Calculated properties

We ran r²SCAN+rVV10 on atomic chlorine adsorbed on the Ge(100)-(2×1) surface with one SH and one H per dimer, all SH groups on the same side of the dimer row (coverage 0.78 per nm²) (remark: a self-trapped state could be lower; the gap nearly closes, so it's sensitive to the cell and method) and found that its adsorption-induced deformation energy of the surface is 0.26 eV, its interaction energy of adsorbate and substrate frozen in their adsorbed geometries is -2.15 eV, its non-local van der Waals contribution to the adsorption energy is -0.17 eV, its ΔZPE_ads is 0.02 eV and its largest harmonic wavenumber of the adsorbed species is 147 1/cm.
When the gas-phase reaction Al(CH3)2I → Al(CH3)I + CH3 is calculated with r²SCAN+rVV10//PBE0-D3(BJ) (remark: not checked against measurements), the reaction enthalpy at 298 K is 313.8 kJ/mol.
We ran DFT (PBEsol) on the band of the Si-H stretch of SiH bonded to Ru and three Si (one mode per cell) at the reacting site after the step Si-H* + RuCp2 → Si-Ru(C5H5)* + CpH on H-terminated Si(100)-(2×1) (one H per dimer atom) (1.2 nm² cell) (remark: the product may have lower forms) and found that its harm. freq. is 1957 1/cm.
We ran ωB97M-V//ωB97X-D3(BJ) on the gas-phase dissociation SnMe(OMe)⁺ → SnMe + OCH3⁺ (rearranged) (remark: not checked against measurements) and found that its ΔE_diss(0 K) is 2.40 eV.
We ran RPBE on rescaled r²SCAN geometries on a freestanding 4.91 nm thick membrane with (111) surface orientation, made of cobalt disilicide (CoSi₂) (Fm3̄m) (48 atomic layers, both faces Si-terminated and cut 0.77 Å above the next Co layer, 300 K, current along [10-1]) (remark: not checked against measurements) and found that its width-normalised Sharvin conductance G_Sh/W is 46.3 G₀/nm, its G_ballistic/A is 0.722 ×10¹⁵ S/m², its ballistic conductance per unit area normalised by its bulk value is 0.922 and its conductivity relative to bulk at the same constant relaxation time is 0.762.
When Co substituting for Al at the (101)[010] symmetric tilt grain boundary in θ-CuAl2 (4.34 solute atoms per nm²) is calculated with LDA + Landauer transport (remark: the same calculation in r2SCAN missed its lab check on pure metals' clean boundaries; a lower structure of the clean boundary exists; what a magnetic solute adds depends strongly on the functional; the functionals differ on the solute's moment; may not be converged; its magnetic state is unsure), the solute-induced increase in specific grain boundary resistance is 0.25 fΩ m², the RA is 0.877 fΩ m², the electron reflection coefficient R (mean) is 47.4 % and the ballistic Landauer conductance per unit area is 0.5401 ×10¹⁵ S/m².
When Rh self-diffusion along the coincidence interface of Rh(111) with O-terminated α-quartz SiO2(0001) (matched at 13:4 surface cells, rotated by 13.9°, SiO2 strained by -1.5% and -1.5%) is calculated with DFT (r2SCAN) (remark: this method missed its lab check; an idealized interface; metastable, as the host can rebuild around the defect), the activation energy in the easiest direction minus the bulk value is -1.57 eV.
When gaseous Ni(OH)⁺ (triplet, cation of: hydroxonickel) is calculated with PBE0-D3(BJ)//ωB97X-D3(BJ) (remark: the singlet is spin-contaminated, so the true gap is probably about twice this), the singlet–triplet splitting ΔE_ST (singlet minus triplet, no ZPE) is 0.45 eV.
When a freestanding [001]-oriented nanowire, 0.62 nm in diameter, of rhodium silicide (RhSi) (Pnma) (14 atoms per repeat, as Rh7Si7, 300 K, current along the wire) is calculated with RPBE on rescaled r²SCAN geometries (remark: not checked against measurements), the ballistic conductance G_b with E_F shifted by -0.2 eV is 0.512 G₀, the ballistic conductance G_b with E_F shifted by -0.1 eV is 1.06 G₀, the ballistic conductance G_b with E_F shifted by +0.1 eV is 1.03 G₀ and the ballistic conductance G_b with E_F shifted by +0.2 eV is 1.40 G₀.
We ran rev-vdW-DF2//r²SCAN+rVV10 on the etch step (*O)SiF3 + HCl(g) + H2O(g) → *OH + H2O(g) + SiClF3(g) (HCl breaking the last Si-O back bond, with H2O as the proton's relay; once the site has reacted with 1 HF) on OH-terminated α-quartz SiO₂(0001) (geminal silanols, 9.7 OH/nm²) (1.44 nm² cell) (remark: r2SCAN+rVV10 missed its lab check on barriers) and found that its E(TS) − E(separated reactants) is 0.30 eV and its reverse barrier from the adsorbed products is 1.00 eV.
We ran DFT (r2SCAN) on a free-standing 3.08 nm thick (111) film of Rh (Fm-3m) (14 atomic layers) (remark: this method missed its lab check on elements' work functions; magnetic here, unlike the bulk, perhaps spuriously) and found that its work function is 5.14 eV.
When initially bare Al(110), after adsorbing 1.1 Cl per nm² (0.90 nm² cell) is calculated with r²SCAN+rVV10, the mean QTAIM (Bader) atomic charge of added Cl bonded to 1 Al is -0.85 e and the d(Cl-Al), mean for added Cl bonded to 1 Al is 2.147 Å.
When glide on (101̄1) with slip vector 1/3[1̄21̄0] in titanium (Ti) (P6₃/mmc) is calculated with DFT (r2SCAN), the magnitude of the slip vector is 2.936 Å.
We ran r²SCAN-D4//ωB97X-D3(BJ) on the gas-phase dissociation HCOOMe → CH2OCHO + H (parent molecule: methyl formate) (remark: not checked against measurements) and found that its D_0 is 3.97 eV.
We ran transition-state theory on optB88-vdW//r²SCAN+rVV10 on the reaction N-H* + RuO4 → N-RuO3(OH)* on NH-terminated TiN(111) (a full NH monolayer on the sites of the next N layer) (0.93 nm² cell, gas at 10 Pa) (remark: r2SCAN+rVV10 missed its lab check on sticking probabilities; a structure isn't fully relaxed; other bonds change too) and found that its log10 k_r (reverse reaction, k_r in s⁻¹) at 250 °C is 3.9.
We ran HISS on the F_O defect in a-In-Ga-Zn-O with a cation ratio of In:Ga:Zn = 4:1:1 (at an O site originally bonded to Ga at 1.85 Å, Ga at 1.87 Å, In at 2.13 Å) (remark: a learned potential made the glass; not checked against measurements; one site in one model) and found that its reaction energy for filling the oxygen vacancy with ½F₂ (charge state 0 → +1, Fermi level at the CBM, negative if favorable) is -4.50 eV and its reaction energy for filling the oxygen vacancy with ½F₂ (charge state +2 → +1, Fermi level at the CBM, negative if favorable) is -4.42 eV.
We ran r²SCAN-D4//ωB97X-D3(BJ) on the gas-phase dissociative electron attachment e⁻ + InH2(iPr) → InH2 + iPr⁻ (remark: not checked against measurements) and found that its thermodynamic threshold (T = 0 K) is 2.41 eV.
We ran HSE06 ΔSCF on r²SCAN+rVV10 geometries on a C atom (in C3H7Cl2Si; bonded to 2 H, C and Si) of the adsorbed product of the step N-H* + Si(nPr)Cl3 → N-Si(nPr)Cl2* + HCl on (0001) face of beta-Si₃N₄ bearing 6.0 NH₂ and 6.0 NH species per square nanometre (coverage 0.67 per nm²) (remark: not checked against measurements; the product may have lower forms) and found that its core-level C 1s binding-energy shift (relative to C bonded to 2 H, C and Si in gaseous Si(nPr)Cl3) is -1.93 eV.
When wurtzite AlN with Sc on 33.3% of the cation sites ((0001) film at 0% biaxial strain, one quasi-random Al32Sc16N48 cell, single domain) is calculated with DFT (PBEsol) (remark: not checked against measurements), the d33,f (clamped film, out-of-plane) is 14.55 pm/V.
When a Zn atom (neighbours O at 1.93, 1.98 and 2.00 Å; H at 1.69 Å; nearest metal Zn at 2.83 Å; 1.69 Å from the defect) at an O vacancy holding one H (charge +1; as H on metal; the missing O was bonded to 1 In and 3 Zn; nearest metals Zn at 1.9 Å, Zn at 2.0 Å, In at 2.3 Å, Zn at 2.4 Å and Zn at 3.1 Å) in amorphous In-Zn-O with In:Zn = 1:3 is calculated with r²SCAN ΔSCF (remark: not checked against measurements; a learned potential made the glass; without the cell's charged background, about 0.2 eV higher per unit of positive charge), the Zn 2p core-level binding energy shift relative to the Zn average in the defect-free film is 0.60 eV.
When the reaction CH2CHCHCH2* → CH2CHCHCH* + H* on Si-terminated C54-TiSi2(111) is calculated with harmonic transition-state theory on r²SCAN+rVV10//rev-vdW-DF2 (remark: the same calculation in rev-vdW-DF2 missed its lab check on barriers), the log10 of the forward rate constant in s⁻¹ at 200 °C is 2.4, the log10 of the forward rate constant in s⁻¹ at 300 °C is 4.2, the log10 of the forward rate constant in s⁻¹ at 400 °C is 5.5 and the common logarithm of the reaction probability per molecule striking the surface from the gas at 300 °C is -2.4.
We ran r²SCAN-D4//ωB97X-D3(BJ) on the gas-phase dissociative ionization e⁻ + Hf(OEt)3 → Hf(OEt)2 + OEt⁺ (rearranged) + 2 e⁻ (remark: not checked against measurements) and found that its thermodynamic threshold (T = 0 K) is 11.58 eV.
We ran r²SCAN+rVV10 on polar orthorhombic HfO₂ (space group 29) with a cation-site Si fraction of 6.25% (clamped to the polar phase's (111) plane at 0% biaxial strain, in its own lowest orientation, one quasi-random Hf30Si2O64 cell) and found that its volume per cation is 32.94 Å3 and its average biaxial film stress σ_f (compressive negative) is -0.4 GPa.
We ran LC-ωPBE + transition-state theory with a kT/h prefactor on Si dangling bond back-bonded to two Si and one O near the interface of the HfO₂/SiO₂/Si(001) stack (0.6 Å into the Si from interface 1, the upper (001) face of Si against SiO2, total charge 0, reaction: Si• + H2O → Si-OH + H) (remark: one path at one site in one model; the molecule starts bonded to another atom; the released atom ends up bonded, not free; an end point may not be fully relaxed; not checked against measurements) and found that its log10 of the zero-point-energy-corrected forward reaction frequency in Hz (s⁻¹) at 125 °C is -14.1 and its log10 of the zero-point-energy-corrected forward reaction frequency in Hz (s⁻¹) at 400 °C is -2.8.
When an O atom (bonded to 4 In at 2.18 to 2.21 Å) in amorphous In-Ga-Zn oxide (In:Ga:Zn = 4:2:3) (defect-free, quenched sample 4) is calculated with HSE06 on r²SCAN geometries (remark: such values missed their lab check; a learned potential made the glass), the ¹⁷O quadrupole coupling constant (C_Q) is 1.50 MHz.
When an O vacancy (charge +1; the missing O was bonded to 1 In, 1 Ga and 1 Zn; nearest metals Ga at 1.9 Å, Zn at 2.0 Å, In at 2.9 Å, Ga at 3.1 Å and Ga at 3.2 Å) in In-Ga-Zn oxide (amorphous, 1:2:1 metal atomic ratio) is calculated with hybrid DFT (HSE06) (remark: not checked against measurements; a learned potential made the glass), the E_q − ½(E_(q−1) + E_(q+1)) (> 0: charge state q never stable) is 0.60 eV.
When the gas-phase reaction V(OtBu)4 → V(OtBu)3 + OtBu is calculated with PBE0-D3(BJ) (remark: not checked against measurements), the BDE_298 is 341.9 kJ/mol and the reaction entropy ΔS_r (298 K, 1 bar) is 243 J/(mol K).
We ran r²SCAN+rVV10//rev-vdW-DF2 on the reaction SiOCH(CH2N(CH3)2)(CH3)* → dmap* + Si* on Ni(111) (dmap: 1-dimethylamino-2-propoxide) (remark: not checked against measurements) and found that its surface reaction energy ΔE, each adsorbate in its own cell is 0.18 eV.
When the reaction [C7H5O]* + HfCp(NMe2)3 → NMe2* + [C7H5O]Hf(C5H5)(NMe2)2* (HfCp(NMe2)3 = (cyclopentadienyl)tris(dimethylamido)hafnium) at a full inhibitor layer of benzaldehyde (bound by benzaldehyde → C7H5O* + ½ H2; 2.5 per nm²), less one molecule per cell, on pristine Ru(0001) (1.57 nm² cell, gas at 10 Pa) is calculated with transition-state theory on rev-vdW-DF2//r²SCAN+rVV10 (remark: not checked against measurements; an unconfirmed saddle; the product can fall back, so it assumes a further step that takes 1 s; with estimated vibrations), the lg(r_net / s⁻¹) per site, competing pathways excluded, T = 150 °C is -11.0, the lg(r_net / s⁻¹) per site, competing pathways excluded, T = 250 °C is -10.3 and the lg(r_net / s⁻¹) per site, competing pathways excluded, T = 350 °C is -10.4.
We ran DFT (r2SCAN) on V_O defect in the interface region of Al₂O₃ on GaN(0001) (1.1 Å into the amorphous Al2O3 from interface 2, the N face, (000-1), of GaN against Al2O3, at a site bonded to 3 Al) (remark: one site in one model; the defect moves or rebonds away from this site; not converged with the cell's size; the same calculation in HSE06 missed its lab check) and found that its effective correlation energy U for defect charge q = -1 is 0.35 eV.
When an O atom (bonded to 2 In and 1 Ga; 3.41 Å from the defect) at an O vacancy holding one H (charge +1; as H on metal; the missing O was bonded to 3 In; nearest metals In at 2.0 Å, In at 2.2 Å, In at 2.3 Å, Ga at 3.2 Å and Zn at 3.6 Å) in amorphous InGaZnO₄ with a low mass density of 4.75 g cm⁻³ is calculated with DFT (r2SCAN) (remark: such values missed their lab check; a learned potential made the glass), the ¹⁷O quadrupole coupling constant (C_Q) is 5.44 MHz and the EFG asymmetry parameter η is 0.61.
We ran DFT (r2SCAN) on tungsten diffusion via vacancies in molybdenum (Mo) (Im3̄m) (on Mo's site, paired with a vacancy of Mo) and found that its Bader charge of W in the lowest-energy configuration is -0.16 e, its magnetic moment of W in the lowest-energy state is 0.0 μB, its relaxation volume in the lowest-energy state is -5.8 Å3 and its shortest W–Mo interatomic distance in the most stable configuration is 2.73 Å.